Simulation summary

formula & space group & system & functional & result \\
\hline
FrPtF$_6$ & No. 166 & +2% biaxial strain in the (0001) plane, other dimensions held & r2SCAN-L & density of states within about 0.2 eV of the Fermi energy 1.657 states/eV per atom; strain energy -0.251 meV per atom; mean in-plane stress σ$_∥$ (positive = tensile) 0.617 GPa \\
CdZn2SSe2 & Cm & +3% uniaxial strain along [100] & DFT-r2SCAN & lowest optical-branch frequency at the BZ center (negative for an imaginary mode) 55.31 cm⁻¹; relative permittivity ε$_r$ (electronic contribution, averaged over directions) 6.200; direction-averaged n(0) 2.490 \\